Simulation summary

crystal & case & functional & radial distance R of the 4 nearest P atoms from Ru [Å] & force constant k of the Ru–P stretch (4 nearest P atoms) [eV/Å²] \\
\hline
cubic aluminium phosphide & ruthenium substituting for aluminum, charge +1 & GGA-PBEsol & 2.27 & 10.0 \\